Calculated properties

[HSE06] Al-for-In substitution in the near-interface region of an a-Al₂O₃/bixbyite In₂O₃(001) stack, located in bixbyite-type In₂O₃ at a distance of 1.1 Å from interface 1 (remark: one site in one model; this method missed its lab check): position of the +2/+1 defect level above the bixbyite In₂O₃ valence band maximum = 0.77 eV, position of the +1/0 defect level above the bixbyite In₂O₃ valence band maximum = 0.79 eV